Computed values

SiO2/Si3N4, O atom (bonded to 2 Si at 1.59 to 1.63 Å with an angle of 132°; 4.3 Å from the defect's centre; 0.9 Å into the amorphous SiO2 from the interface) at an O vacancy (charge -1; spin moment 1 μB; 2.7 Å into the amorphous SiO2 from the interface) in a stack; r2SCAN ΔSCF on HSE06 geometries (remark: atoms' shifts narrowly missed their lab check; one small model of the interface; the mean of any spin-split line); ΔEB(O 1s) relative to the same atom in the defect-free system -0.78 eV
InGaZnO4 (amorphous, low density, 4.75 g/cm³), O atom (neighbours Zn at 2.00 Å (which has 4 O), In at 2.03 Å (6 O), In at 2.09 Å (5 O); 3.78 Å from the defect) at an O vacancy (charge 0; the missing O was bonded to 3 In; nearest metals In at 1.9 Å, In at 2.1 Å, In at 2.4 Å, Ga at 3.3 Å and Ga at 3.6 Å); LAK ΔSCF on r2SCAN geometries (remark: not checked against measurements; a learned potential made the glass); O 1s chemical shift in binding energy, referenced to the average of all O sites in the defect-free film -0.96 eV
m-hafnium oxide, Al-F pair (Al_Hf–F_i), charge -2, on the O site with 3 Hf at 2.04 to 2.14 Å, atom: O with 1 Al at 1.83 Å, 2 Hf at 2.06 to 2.07 Å and 1 F at 2.37 Å, 1.8 Å from the defect; r2SCAN ΔSCF (remark: such values missed their lab check); O 1s XPS chemical shift vs. the equivalent site in the defect-free crystal -0.43 eV; O 1s core-level binding energy shift relative to the average over O sites in the perfect crystal -0.67 eV; O 1s BE shift due to initial-state effects, relative to the same lattice site in the pristine bulk -0.67 eV; final-state relaxation contribution to the O 1s BE shift from the perfect-lattice value at the same site 0.24 eV
a-Al2O3 on a-SiO2, O atom (bonded to 2 Al at 1.69 to 1.70 Å with an angle of 129°; 1.2 Å into the amorphous Al2O3 from the interface) in a stack; PBEsol ΔSCF on HSE06 geometries (remark: atoms' shifts narrowly missed their lab check; one small model of the interface); O 1s core-level shift with respect to the mean binding energy in the a-Al2O3 interior -1.05 eV; O 1s XPS shift (initial-state part, referenced to the average peak position inside the amorphous Al2O3 film) -1.04 eV; final-state screening component of the O 1s XPS shift from the mean line in the bulk-like region of the amorphous Al2O3 -0.01 eV
(111)Si/SiO2 structure, O atom (bonded to 2 Si at 1.62 to 1.64 Å with an angle of 148°; 4.3 Å from the defect's centre; 1.0 Å into the amorphous SiO2 from the interface) at interstitial H (charge +1; 2.6 Å into the Si from the interface) in a stack; HSE06 ΔSCF (remark: atoms' shifts narrowly missed their lab check; one small model of the interface); ΔBE(O 1s) vs. the interior mean of defect-free amorphous SiO2 -0.62 eV
amorphous gallium zinc oxide with an atomic Ga:Zn ratio of 2:1, O atom (neighbours Ga at 1.82 Å (which has 4 O), Zn at 1.93 Å (4 O), Zn at 1.94 Å (4 O)), defect-free, quenched sample 2; HSE06 ΔSCF on r2SCAN geometries (remark: not checked against measurements; a learned potential made the glass); O 1s chemical shift in binding energy, referenced to the average of all O sites in the defect-free film -0.29 eV
amorphous phase of In-Ga-Zn-O with 2:3:1 cation stoichiometry, O atom (neighbours Ga at 1.89 Å (which has 5 O), Ga at 1.89 Å (5 O), In at 2.21 Å (6 O); 2.42 Å from the defect) at interstitial H (charge -1; as H on metal; nearest metals Zn at 1.6 Å, Ga at 1.9 Å, Zn at 2.3 Å, Ga at 2.8 Å and Ga at 3.0 Å); r2SCAN ΔSCF (remark: not checked against measurements; a learned potential made the glass; usually not the lowest form at this charge; without the cell's charged background, about 0.2 eV higher per unit of positive charge); O 1s chemical shift in binding energy, referenced to the average of all O sites in the defect-free film -0.63 eV
amorphous In-Ga-Zn oxide (In:Ga:Zn = 2:1:1), O atom (neighbours In at 2.01 Å (which has 4 O), In at 2.09 Å (5 O), In at 2.12 Å (5 O)), defect-free, quenched sample 1; LAK ΔSCF on r2SCAN geometries (remark: not checked against measurements; a learned potential made the glass); O 1s chemical shift in binding energy, referenced to the average of all O sites in the defect-free film -0.08 eV
amorphous indium zinc oxide with an atomic In:Zn ratio of 1:2, O atom (neighbours In at 2.11 Å (which has 5 O), In at 2.14 Å (6 O), In at 2.14 Å (6 O), In at 2.27 Å (5 O)), defect-free, quenched sample 2; LAK ΔSCF on r2SCAN geometries (remark: not checked against measurements; a learned potential made the glass); O 1s chemical shift in binding energy, referenced to the average of all O sites in the defect-free film 0.16 eV
α-quartz silica (space group P3_221, No. 154), S-S pair (S_O–S_O), charge +2, atom: O with 2 Si at 1.58 to 1.64 Å, 3.1 Å from the defect; PBEsol ΔSCF on r2SCAN geometries (remark: such values missed their lab check); ΔEB(O 1s) relative to the perfect crystal 1.98 eV
(2×1)-reconstructed Si(100) surface with one Si–OH and one Si–H per dimer, all Si–OH on the same side of the row, O atom (in CH2O2; bonded to H and C) of reacted HCOOH (inserted into a surface Si-Si bond), coverage 0.85 per nm²; r2SCAN ΔSCF on r2SCAN+rVV10 geometries (remark: not checked against measurements; other products may be lower); O 1s core-level shift with respect to the O atom bound to H and C in gaseous HCOOH -3.30 eV; initial-state part of the O 1s shift (relative to O bonded to H and C in gaseous HCOOH) -0.98 eV; final-state (screening) part of the O 1s shift (relative to O bonded to H and C in gaseous HCOOH) -2.32 eV
amorphous phase of In-Ga-Zn-O with 2:2:1 cation stoichiometry, O atom (of a hydroxyl; neighbours Zn at 1.99 Å (which has 4 O), In at 2.12 Å (6 O), In at 2.55 Å (6 O); H at 0.985 Å; 0.98 Å from the defect) at interstitial H (charge +1; as a hydroxyl; nearest metals Zn at 2.5 Å, Zn at 2.7 Å, Ga at 2.8 Å, In at 2.8 Å and In at 2.9 Å); LAK ΔSCF on r2SCAN geometries (remark: a learned potential made the glass; without the cell's charged background, about 0.2 eV higher per unit of positive charge); O 1s chemical shift in binding energy, referenced to the average of all O sites in the defect-free film 1.38 eV
amorphous In-Zn oxide (In:Zn = 1:5), O atom (neighbours Zn at 1.94 Å (which has 4 O), Zn at 2.00 Å (4 O), Zn at 2.09 Å (5 O), In at 2.17 Å (5 O)), defect-free, quenched sample 2; r2SCAN ΔSCF (remark: not checked against measurements; a learned potential made the glass); O 1s chemical shift in binding energy, referenced to the average of all O sites in the defect-free film 0.16 eV
amorphous In-Ga-Zn oxide (In:Ga:Zn = 1:3:2), O atom (neighbours Ga at 1.84 Å (which has 4 O), Zn at 1.88 Å (4 O), Ga at 1.91 Å (5 O); 3.22 Å from the defect) at interstitial H (charge -1; as H on metal; nearest metals Zn at 1.9 Å, In at 1.9 Å, Ga at 2.6 Å, In at 2.8 Å and Zn at 2.8 Å); LAK ΔSCF on r2SCAN geometries (remark: not checked against measurements; a learned potential made the glass; usually not the lowest form at this charge; includes a lasting rearrangement of the glass; without the cell's charged background, about 0.2 eV higher per unit of positive charge); O 1s chemical shift in binding energy, referenced to the average of all O sites in the defect-free film 0.26 eV
amorphous phase of In-Ga-Zn-O with 5:1:6 cation stoichiometry, O atom (neighbours Zn at 1.95 Å (which has 4 O), Zn at 1.98 Å (4 O), Zn at 1.99 Å (3 O), Zn at 2.00 Å (4 O); 2.34 Å from the defect) at an O vacancy (charge 0; the missing O was bonded to 1 In and 3 Zn; nearest metals In at 1.5 Å, Zn at 1.8 Å, Zn at 1.9 Å, Zn at 2.6 Å and Zn at 3.0 Å); LAK ΔSCF on r2SCAN geometries (remark: not checked against measurements; a learned potential made the glass); O 1s chemical shift in binding energy, referenced to the average of all O sites in the defect-free film 0.33 eV
amorphous indium zinc oxide with an atomic In:Zn ratio of 2:1, O atom (neighbours Zn at 1.95 Å (which has 4 O), In at 2.09 Å (6 O), In at 2.11 Å (6 O)), defect-free, quenched sample 2; r2SCAN ΔSCF (remark: not checked against measurements; a learned potential made the glass); O 1s chemical shift in binding energy, referenced to the average of all O sites in the defect-free film -0.53 eV
amorphous indium gallium oxide with an atomic In:Ga ratio of 1:1, O atom (of a hydroxyl; neighbours Ga at 1.92 Å (which has 5 O), In at 2.21 Å (4 O), In at 2.65 Å (7 O); H at 1.013 Å; 1.01 Å from the defect) at interstitial H (charge -1; as a hydroxyl; nearest metals Ga at 2.3 Å, In at 2.5 Å, In at 2.7 Å, In at 2.7 Å and In at 2.9 Å); HSE06 ΔSCF on r2SCAN geometries (remark: a learned potential made the glass; metals trap two of the electrons, and in HSE06 such forms are almost never as stable as charge +1; without the cell's charged background, about 0.2 eV higher per unit of positive charge); O 1s chemical shift in binding energy, referenced to the average of all O sites in the defect-free film 0.26 eV
amorphous Al2O3 on amorphous InGaZnO4, O atom (bonded to 3 Al at 1.75 to 2.02 Å; 2.8 Å from the defect's centre; 3.1 Å into the amorphous Al2O3 from the interface) at an O vacancy (charge 0; 2.0 Å into the amorphous Al2O3 from the interface) in a stack; PBEsol ΔSCF on HSE06 geometries (remark: atoms' shifts narrowly missed their lab check; one small model of the interface; includes a wider rearrangement of the stack; not converged with the cell's size); ΔEB(O 1s) relative to the same atom in the defect-free system 0.21 eV; O 1s binding-energy shift excluding final-state screening, vs. the same atom with no defect 0.48 eV
amorphous phase of In-Ga-Zn-O with 3:1:1 cation stoichiometry, O atom (neighbours Ga at 1.83 Å (which has 4 O), Zn at 1.86 Å (4 O), In at 2.04 Å (5 O); 3.11 Å from the defect) at an O vacancy (charge 0; the missing O was bonded to 1 In and 3 Zn; nearest metals In at 1.2 Å, Zn at 2.0 Å, Zn at 2.4 Å, Zn at 2.8 Å and Zn at 3.3 Å); LAK ΔSCF on r2SCAN geometries (remark: not checked against measurements; a learned potential made the glass); O 1s chemical shift in binding energy, referenced to the average of all O sites in the defect-free film -0.07 eV
a-HfO2 on a-InGa3Zn2O8, O atom (bonded to 2 Ga at 1.87 to 1.89 Å, 1 Zn at 2.13 Å and 1 In at 2.48 Å; 2.8 Å from the defect's centre; 5.0 Å into the amorphous InGa3Zn2O8 from the interface) at an O vacancy (charge +2; 2.5 Å into the amorphous InGa3Zn2O8 from the interface) in a stack; HSE06 ΔSCF (remark: atoms' shifts narrowly missed their lab check; one small model of the interface; includes a wider rearrangement of the stack); ΔEB(O 1s) relative to the same atom in the defect-free system 0.96 eV
amorphous La2O3 on amorphous SiO2, O atom (bonded to 2 Si at 1.63 Å with an angle of 155°; 1.0 Å into the amorphous SiO2 from the interface) in a stack; HSE06 ΔSCF (remark: atoms' shifts narrowly missed their lab check; one small model of the interface; includes this model's interface dipole); O 1s core-level shift with respect to the mean binding energy in the a-La2O3 interior 3.57 eV
amorphous gallium zinc oxide with an atomic Ga:Zn ratio of 1:5, O atom (of a hydroxyl; neighbours Zn at 1.99 Å (which has 4 O), Zn at 2.09 Å (4 O), Zn at 2.10 Å (4 O); H at 0.968 Å; 0.97 Å from the defect) at interstitial H (charge +1; as a hydroxyl; nearest metals Zn at 2.4 Å, Zn at 2.6 Å, Zn at 2.6 Å, Zn at 3.0 Å and Ga at 3.0 Å); r2SCAN ΔSCF (remark: a learned potential made the glass; without the cell's charged background, about 0.2 eV higher per unit of positive charge); O 1s chemical shift in binding energy, referenced to the average of all O sites in the defect-free film 2.06 eV
amorphous In-Ga oxide (In:Ga = 3:1), O atom (neighbours Ga at 1.84 Å (which has 4 O), In at 2.11 Å (5 O), In at 2.21 Å (6 O); 2.57 Å from the defect) at an O vacancy (charge 0; the missing O was bonded to 2 In and 2 Ga; nearest metals Ga at 1.8 Å, In at 1.9 Å, Ga at 2.2 Å, In at 2.7 Å and Ga at 3.3 Å); LAK ΔSCF on r2SCAN geometries (remark: not checked against measurements; a learned potential made the glass; it may ionize in a larger cell); O 1s chemical shift in binding energy, referenced to the average of all O sites in the defect-free film 0.13 eV
clean Ru(0001), O atom (in O3Ru; bonded to Ru, and to Ru of the surface) of the adsorbed product of the step RuO4 → RuO3* + O*, coverage 0.99 per nm²; PBEsol ΔSCF on r2SCAN+rVV10 geometries (remark: not checked against measurements; the product may have lower forms); O 1s CLS vs. Ru-bonded O in gas-phase RuO4 (WF of the adsorbate-free surface added) -4.52 eV
amorphous phase of In-Ga-Zn-O with 2:1:2 cation stoichiometry, O atom (of a hydroxyl; neighbours Ga at 1.91 Å (which has 4 O), Zn at 2.08 Å (5 O), In at 2.57 Å (6 O); H at 0.997 Å; 1.0 Å from the defect) at interstitial H (charge +1; as a hydroxyl; nearest metals Ga at 2.3 Å, Ga at 2.5 Å, Zn at 2.7 Å, Ga at 3.3 Å and In at 3.3 Å); r2SCAN ΔSCF (remark: a learned potential made the glass; includes a lasting rearrangement of the glass; without the cell's charged background, about 0.2 eV higher per unit of positive charge); O 1s chemical shift in binding energy, referenced to the average of all O sites in the defect-free film 1.59 eV
Mo(110) surface with a 1/2 ML (2×1) oxygen overlayer in threefold sites, O atom (bonded to C, and to 2 Mo of the surface) of intact adsorbed HCOOH, coverage 0.89 per nm²; r2SCAN ΔSCF on r2SCAN+rVV10 geometries (remark: not checked against measurements; at best metastable, as a reacted form is lower); O 1s CLS vs. C-bonded O in gas-phase HCOOH (WF of the adsorbate-free surface added) -0.88 eV; initial-state contribution to the oxygen 1s chemical shift from oxygen bonded to carbon in HCOOH vapour, corrected by adding the adsorbate-free substrate's work function 2.69 eV; final-state term of ΔBE(O 1s) vs. O bonded to C in gas-phase HCOOH, after adding the work function Φ of the adsorbate-free surface -3.57 eV
HfO2/nitrided SiO2/Si(001), O atom (bonded to 2 Si at 1.65 to 1.66 Å with an angle of 142°; 1.7 Å from the defect's centre; 0.1 Å into the amorphous SiO2 from the Si/SiO2 interface at the channel's upper face) at a Si dangling bond (backed by two Si and one O) (charge 0; spin moment 1 μB; 0.4 Å into the Si from the Si/SiO2 interface at the channel's upper face) in a stack; r2SCAN ΔSCF on HSE06 geometries (remark: atoms' shifts narrowly missed their lab check; one small model of the interface; the mean of any spin-split line); O 1s BE shift vs. the mean BE inside defect-free a-SiO2 on the channel's top surface -0.90 eV
o-phase Hf0.5Zr0.5O2(100) on an amorphous SiO2 layer, O atom (bonded to 2 Zr at 2.04 to 2.25 Å and 2 Hf at 2.24 to 2.28 Å; 2.3 Å from the defect's centre; 2.4 Å into the orthorhombic Hf0.5Zr0.5O2 from the interface) at an O vacancy (charge 0; 3.0 Å into the orthorhombic Hf0.5Zr0.5O2 from the interface) in a stack; r2SCAN ΔSCF on HSE06 geometries (remark: atoms' shifts narrowly missed their lab check; one small model of the interface; the alloy is an ordered stand-in); core-level O 1s binding-energy shift (relative to the mean line inside the orthorhombic Hf0.5Zr0.5O2 without the defect) 0.22 eV
clean Rh(111), O atom (in CO; bonded to C) of the adsorbed product of the step CoCp(CO)2 → Co(C5H5)(CO)* + CO*, coverage 1.01 per nm²; RPBE ΔSCF on r2SCAN+rVV10 geometries (remark: not checked against measurements; the product may have lower forms); core-level O 1s binding-energy shift (relative to O bonded to C in gaseous CoCp(CO)2, after adding the adsorbate-free surface's work function) -3.48 eV
amorphous gallium zinc oxide with an atomic Ga:Zn ratio of 1:1, O atom (neighbours Ga at 1.85 Å (which has 3 O), Ga at 1.88 Å (4 O), Zn at 1.92 Å (3 O); 2.8 Å from the defect) at an O vacancy (charge 0; the missing O was bonded to 2 Ga and 2 Zn; nearest metals Zn at 1.7 Å, Ga at 1.8 Å, Ga at 1.8 Å, Zn at 2.6 Å and Zn at 3.1 Å); r2SCAN ΔSCF (remark: not checked against measurements; a learned potential made the glass); O 1s chemical shift in binding energy, referenced to the average of all O sites in the defect-free film 0.71 eV
SiO2 film on a relaxed Si0.5Ge0.5(001) substrate, O atom (bonded to 2 Si at 1.63 to 1.67 Å with an angle of 117°; 3.1 Å from the defect's centre; 0.4 Å into the amorphous SiO2 from the interface) at a Ge dangling bond (backed by two Si and one Ge) (charge +1; 1.7 Å into the Si0.5Ge0.5 from the interface) in a stack; HSE06 ΔSCF (remark: atoms' shifts narrowly missed their lab check; one small model of the interface; the alloy is an ordered stand-in); ΔEB(O 1s) relative to the same atom in the defect-free system 0.48 eV
amorphous phase of In-Ga-Zn-O with 4:2:3 cation stoichiometry, O atom (neighbours Ga at 1.84 Å (which has 4 O), Ga at 1.84 Å (4 O), Zn at 1.99 Å (4 O)), defect-free, quenched sample 3; LAK ΔSCF on r2SCAN geometries (remark: not checked against measurements; a learned potential made the glass); O 1s chemical shift in binding energy, referenced to the average of all O sites in the defect-free film 0.65 eV